Crystal, Symmetry, Case, Theory, Remark, Result, expt.
B4CO4, I-4, "(110) slab, film thickness 4.0 Å", DFT (r2SCAN), -, E_surf 0.5 J/m², -
Cu2SnP2, P-3m1, -, DFT (PBEsol), -, incompressibility 96 GPa, -
Hf2VS4Te2, C2/m, -, PBEsol+DMFT, -, calculated band-gap energy 0.0 eV, -
YI3, R-3, -, DFT (LDA), doubtful: it includes the strain energy of another functional's geometry, formation energy -1.8 eV per atom, formation enthalpy = -618.2 kJ/mol (298 K)